Calculated properties

| crystal | system | functional | remark | X-ray absorption cross-section σ at O K-edge peak 1 of 3 [Mb] | σ_abs at O K-edge peak 2 of 3 [Mb] | oxygen K-edge X-ray absorption cross section at peak 3 of 3 [Mb] |
|---|---|---|---|---|---|---|
| low-density a-InGaZnO4 model with ρ = 5.53 g·cm⁻³ | O atom (neighbours Ga at 1.85 Å (which has 4 O), In at 2.08 Å (5 O), In at 2.09 Å (5 O)), non-defective cell, melt-quench realization 3, spectrum broadened by 1 eV, photon energies calibrated using the experimental ZnO peak | LAK with a full core hole on r2SCAN geometries | not checked against measurements; a learned potential made the glass | 0.86 | 0.69 | 0.52 |